With r²SCAN+rVV10//rev-vdW-DF2, we obtain for an adlayer of iPr-amd on Al/Co-terminated CoAl(110) (1.6 nm² cell, iPr-amd: N,N'-diisopropylacetamidinate) (remark: not checked against measurements; the slab's lower magnetic state isn't used) a mean formation energy per adsorbate (1.3 per nm², against CH4(g), NH3(g) and H2(g)) of 5.86 eV and a mean formation energy per adsorbate (1.9 per nm², against CH4(g), NH3(g) and H2(g)) of 6.08 eV.
Calculations on a Zn atom (neighbours O at 1.92, 1.94, 2.00 and 2.05 Å; nearest metal Zn at 2.90 Å) in amorphous In-Ga-Zn oxide (In:Ga:Zn = 1:1:2) (defect-free, quenched sample 6) with r²SCAN ΔSCF (remark: not checked against measurements; a learned potential made the glass) yield a core-level Zn 2p binding-energy shift (relative to its element's mean in the defect-free film) of 0.09 eV.
Calculations on F at an interstitial site in GaN (net spin 1 μB at charge 0 and 0 μB at charge -1) with DD-r²SCAN (remark: one charge is never the lowest (negative U); from an extrapolated curve; such barriers missed their lab check, and real ones can be far lower) yield a Marcus capture barrier (electron capture at charge 0) of 0.15 eV, a classical capture barrier from the configuration-coordinate curves (hole capture at charge -1) of 0.08 eV and a Marcus capture barrier (hole capture at charge -1) of 0.08 eV.
With r²SCAN+rVV10, we obtain for wurtzite GaN alloyed with Ca and Sn at 8.33% and 8.33% of the cation sites, respectively (stress-free, one quasi-random Ga40Ca4Sn4N48 cell) a density of 5.885 g/cm³, an effective polar phonon frequency (perpendicular to c) of 523 cm-1 and an effective polar phonon frequency (along c) of 482 cm-1.
With RPBE, we obtain for the C11b MoSi2(110) / 2.8 N atoms per nm² / C11b MoSi2(110) junction (listed from the bottom up, close-packed rows parallel) (remark: the same calculation in r2SCAN missed its lab check; an idealized interface) a work of separation (at the weakest cut) of 2.28 J/m².
With transition-state theory on RPBE//r²SCAN+rVV10, we obtain for the reaction SiHCl3(g) → SiHCl2* + Cl* (dissociative adsorption) at the two atoms of one dimer (bare Si and bare Si) on H-terminated Si(001)-(2×1) apart from the reaction site, with one subsurface P atom directly below the reaction site (2.36 nm² cell) (remark: r2SCAN+rVV10 missed its lab check on barriers) a log10 of the rate of crossing the barrier in s⁻¹ (from the gas at 1 Torr, per free site, 400 °C) of -5.9, a log10 of the rate of crossing the barrier in s⁻¹ (from the gas at 1 Torr, per free site, 600 °C) of -4.3, a log10 of the rate of crossing the barrier in s⁻¹ (from the gas at 1 Torr, per free site, 800 °C) of -3.3 and a log10 of the rate of crossing the barrier in s⁻¹ (from the gas at 1 Torr, per free site, 1000 °C) of -2.5.
With transition-state theory on HSE06-D3(BJ)//r²SCAN+rVV10, we obtain for HfCl4 adsorbed on a full inhibitor layer of methanesulfonic acid (bound by MeSO3H + NH2* → CH3SO3* + NH3; 3.4 per nm²) on a-Si3N4 with 4.3 NH2/nm² and 4.3 NH/nm² (1.16 nm² cell) (remark: not checked against measurements; one patch of a glass that a learned potential made; the slab has a lower form; with estimated vibrations) a Arrhenius activation energy of molecular desorption (250 °C) of 1.54 eV, a log10 of the rate constant of molecular desorption in s⁻¹ (150 °C) of -0.6, a log10 of the rate constant of molecular desorption in s⁻¹ (250 °C) of 2.9 and a log10 of the rate constant of molecular desorption in s⁻¹ (350 °C) of 5.3.
Calculations on a Si vacancy near the pseudomorphic Si0.5Ge0.5/Si(001) interface (7.7 Å into the Si0.5Ge0.5 from interface 1, at a site bonded to 2 Ge + 2 Si) with TASK (remark: one site in one model; shallow levels aren't counted) yield a stable charge with the Fermi level at the VBM of Si0.5Ge0.5 of 0.00 e and a stable charge with the Fermi level at the CBM of Si0.5Ge0.5 of -2 e.
With ωB97M(2)//PBE0-D3(BJ), we obtain for the gas-phase reaction TiI4 + HF → TiFI3 + HI (remark: not checked against measurements; the barrier from the reactants' complex may be much higher) an activation enthalpy at 298 K (one step, from separated reactants) of 50.3 kJ/mol.
With PBEsol, we obtain for P42/nmc tetragonal HfO2:N (6.25% of anion sites) with charge-compensating V_O (3.12% of O sites) (stress-free, Hf32O58N4 cell) (remark: the same calculation in r2SCAN+rVV10 missed its lab check; the tetragonal cell is distorted, and is tetragonal only on average) a mean static permittivity (at fixed strain) of 36.7, a lowest principal static permittivity (at fixed strain) of 22.4, a middle principal static permittivity (at fixed strain) of 36.9 and a highest principal static permittivity (at fixed strain) of 50.7.
Calculations on Mn-doped monoclinic HfO2 (P21/c) with Mn on 6.25% of cation sites and charge-compensating vacancies on 3.12% of O sites (stress-free, one quasi-random Hf30Mn2O62 cell) with r2SCAN yield a mean static permittivity (at fixed strain) of 17.2, a lowest principal static permittivity (at fixed strain) of 14.9, a middle principal static permittivity (at fixed strain) of 17.9 and a highest principal static permittivity (at fixed strain) of 18.9.
With LAK on r²SCAN geometries, we obtain for an O atom (bonded to 3 In; to 4 In without the defect; 2.96 Å from the defect) at interstitial H (charge -1; as H on metal; nearest metals In at 1.8 Å, In at 2.0 Å, Ga at 2.4 Å, In at 2.9 Å and In at 3.5 Å) in a-In-Ga-O (cation ratio In:Ga = 3:1) (remark: such values missed their lab check; a learned potential made the glass; usually not the lowest form at this charge; includes a lasting rearrangement of the glass; the sign means little, as η is near 1) a quadrupole coupling C_Q of ¹⁷O of -2.22 MHz.
With r²SCAN+rVV10, we obtain for TaCl5 adsorption complex on hydroxylated m-HfO2(-111) (2.3 terminal OH/nm², 2.3 bridging OH/nm², 2.3 H2O/nm²) (coverage 0.76 per nm², intact) (remark: a bond of the surface opens) a net Bader charge on the adsorbate of -0.32 e and a vacuum level shift on adsorption of 0.62 eV.
With r2SCAN, we obtain for polar orthorhombic (Pca21) ZrO2 with Ga on 3.12% of the cation sites and Ta on 3.12% of the cation sites (stress-free, one quasi-random Zr30GaTaO64 cell, uniform polarization reversal with oxygen crossing the cation planes, through Pbcm) (remark: the same calculation in r2SCAN+rVV10 missed its lab check; real films switch at far lower fields) an intrinsic coercive field from the path's steepest slope (forward) of 13.4 MV/cm and an intrinsic coercive field from the path's steepest slope (backward) of 13.3 MV/cm.
Calculations on an In atom (bonded to 6 O; 3.53 Å from the defect) at an O vacancy (charge 0; the missing O was bonded to 3 In and 1 Zn; nearest metals In at 1.7 Å, In at 1.9 Å, Zn at 2.2 Å, In at 2.7 Å and In at 3.5 Å) in amorphous In-Ga-Zn-O (In:Ga:Zn = 5:1:3) with LAK on r²SCAN geometries (remark: such values missed their lab check, which had only other elements; a learned potential made the glass) yield a quadrupole coupling C_Q of ¹¹⁵In of -254 MHz.
With a collision-limit estimate on PBE0-D3(BJ) with Lindemann falloff, we obtain for the gas-phase reaction Al(EtCp)(CH3)2 → Al(cyclo[C(CH2)CHCHCHCH])(CH3)2 + CH3 (remark: not checked against measurements) a log10 of an upper bound on the rate constant in s⁻¹ (300 °C, in 100 Pa of N2) of -8.9.
With PBEsol, we obtain for vacancy-compensated Sr-doped Pca2₁ HfO2, Sr on 3.12% of cation sites and vacancies on 1.56% of O sites ((111) film at -3% biaxial strain, one quasi-random Hf31SrO63 cell, uniform polarization reversal with oxygen crossing the cation planes, through Pbcm) (remark: not checked against measurements) a switching barrier of 131.3 meV per formula unit, an energy of the reversed state relative to the start, with the dopants left in place of -2.3 meV per formula unit and a spontaneous polarization (half the charge switched along c) of 63.4 μC/cm².
Calculations on Ge substituting for P in zinc-blende AlP (charge -1, no free-carrier scattering) with PBEsol (partly with r²SCAN force constants) + T-matrix and Boltzmann transport (remark: the same calculation in r2SCAN missed its lab check on dopants that give free carriers; the defect's scattering is probably a little low) yield a lattice thermal conductivity at 300 K (1e17 defects/cm³) of 82.5 W/(m K), a lattice thermal conductivity at 300 K (1e18 defects/cm³) of 81.2 W/(m K), a lattice thermal conductivity at 300 K (1e19 defects/cm³) of 72.4 W/(m K), a lattice thermal conductivity at 300 K (1e20 defects/cm³) of 47.7 W/(m K) and a lattice thermal conductivity at 300 K (1e21 defects/cm³) of 21.0 W/(m K).
With r²SCAN+rVV10, we obtain for oxygen-deficient Al-doped rutile TiO2 (2 Ti-site Al and 1 O vacancy in 16 f.u.) (lowest arrangement found, (100) film at -1% biaxial strain, space group Cm, the ideal rutile cell's axes) (remark: this method missed its lab check; the rutile cell can't hold a distortion that may lower it; r2SCAN+rVV10 missed a lab check of how strain shifts anatase's soft mode; undoped rutile TiO2 comes out much too soft) a soft-mode frequency along a of 85 cm-1, a soft-mode frequency along b of 85 cm-1, a soft-mode frequency along c of 69 cm-1, a soft-mode share of the ionic permittivity along a of 0.45, a soft-mode share of the ionic permittivity along b of 0.40 and a soft-mode share of the ionic permittivity along c of 0.50.
Calculations on the reaction Si-H* + Si2H6 → Si-SiH3* + SiH4 on H-passivated Si(110) with a single H bonded to every outermost Si atom (1.25 nm² cell, gas at 10 Pa) with transition-state theory on HSE06-D3(BJ)//r²SCAN+rVV10 (remark: not checked against measurements) yield a Arrhenius activation energy of desorption of the gaseous product (250 °C) of 0.12 eV and a log10 of the rate constant of desorption of the gaseous product in s⁻¹ (250 °C) of 12.1.
Calculations on the nearest metal to an H on metal at interstitial H (charge -1) in am-InGaZnO4 with HSE06 ΔSCF on r²SCAN geometries (remark: not checked against measurements; a learned potential made the glass; without the cell's charged background, about 0.2 eV higher per unit of positive charge; some sites include a lasting rearrangement of the glass; most sites probably have a lower form) yield a core-level Zn 2p binding-energy shift (relative to its element's mean in the defect-free film, lowest of 30 sites where that is Zn) of -0.62 eV, a core-level Zn 2p binding-energy shift (relative to its element's mean in the defect-free film, highest of 30 sites where that is Zn) of 0.49 eV, a core-level Zn 2p binding-energy shift (relative to its element's mean in the defect-free film, mean over the 18 sites where it's bonded to 3 O and 1 H) of 0.01 eV and a core-level Zn 2p binding-energy shift (relative to its element's mean in the defect-free film, mean over the 12 sites where it's bonded to 4 O and 1 H) of -0.16 eV.
With HSE06 on r²SCAN+rVV10 geometries, we obtain for a freestanding (-101)-oriented monoclinic ZrO2 (P21/c) thin film with a thickness of 8 cation layers (at +3% biaxial strain, bare) (remark: this method missed its lab check; the k-mesh can miss a band edge) an ionisation energy (from the bulk band edge, mean of both faces) of 7.17 eV.
Calculations on amorphous indium zinc oxide (In:Zn = 1:1 in atomic ratio) with interstitial hydrogen (28 sampled sites that can trap electrons, Fermi level at the conduction band minimum) with HSE06 (remark: a learned potential made the glass) yield a share of sites whose stable charge is +1 of 100 %.
With binary-encounter-Bethe (BEB) theory on Hartree-Fock orbitals with an ωB97M-V threshold, we obtain for gaseous SbCl (name: antimony monochloride) (remark: not checked against measurements) a total electron-impact ionization cross section at 10 eV of 0.514 Å², a total electron-impact ionization cross section at 12 eV of 1.13 Å², a total electron-impact ionization cross section at 15 eV of 2.51 Å², a total electron-impact ionization cross section at 20 eV of 4.56 Å², a total electron-impact ionization cross section at 30 eV of 6.89 Å² and a total electron-impact ionization cross section at 50 eV of 8.20 Å².
With optB88-vdW//r²SCAN+rVV10, we obtain for MoO2Cl2 adsorbed on a full inhibitor layer of 2,2,6,6-tetramethyl-3,5-heptanedione (enol) (bound by Hthd + OH* → C11H19O2* + H2O; 1.4 per nm²) on amorphous SiO2 with 4.1 OH per nm² (1.45 nm² cell) (remark: not checked against measurements; one patch of a glass that a learned potential made; the reference layer relaxed to a lower form; the slab has a lower form) a molecular adsorption energy (negative if bound) of -0.68 eV.
Calculations on the gas-phase reaction [WF5]2 → 2 WF5 with ωB97M(2)//PBE0-D3(BJ) (remark: not checked against measurements; a ground state's spin is unsure) yield a dissociation enthalpy at 298 K of 155.9 kJ/mol.
With RPBE//rev-vdW-DF2, we obtain for the reaction MoCp(CO)2(NO)* → Mo(cyclo[CCHCHCHCH])(CO)2(NO)* + H* on Mo(321) (remark: this method puts whole depositions too far uphill) a reaction energy (each species adsorbed separately) of -0.39 eV.
Calculations on the (101) surface of Rh2Si (Pnma) (outer planes as cut: Si/Rh/Rh/Si at depths of 0.0/0.4/1.2/1.5 Å, axes: 5.5 × 3.9 × 7.4 Å) with optB88-vdW//rev-vdW-DF2 (remark: not checked against measurements) yield a work function of 4.83 eV.
Experiment gives HfCl4 (P2/c) a formation enthalpy of -237 kcal/mol (298 K). With r²SCAN+rVV10//rev-vdW-DF2, we obtain for HfCl4 (P2/c) (remark: not checked against measurements; has imaginary modes) a formation energy of -2.17 eV per atom.
With HSE06 on r²SCAN geometries, we obtain for an O atom (bonded to 4 In at 2.09 to 2.31 Å) (the higher in coupling of 2 such) in am-In2O3 (defect-free, quenched sample 3) (remark: such values missed their lab check; a learned potential made the glass) a quadrupole coupling C_Q of ¹⁷O of 3.04 MHz.
With PBEsol, we obtain for a 4-atom Cu cluster on monolayer MoS2 (unreacted with the surface) (remark: the same calculation in r2SCAN+rVV10 missed its lab check) an energy of the heaped or upright form less the flat-lying form of 0.12 eV.
Calculations on polar orthorhombic (Pca21) HfO2 with Sc on 3.12% of the cation sites and F on 1.56% of the anion sites (stress-free, one quasi-random Hf31ScO63F cell, uniform polarization reversal with oxygen crossing the cation planes, through Pbcm) with r²SCAN+rVV10 (remark: not checked against measurements) yield a switching barrier of 163.1 meV per formula unit, an energy of the reversed state relative to the start, with the dopants left in place of 0.0 meV per formula unit and a spontaneous polarization (half the charge switched along c) of 67.3 μC/cm².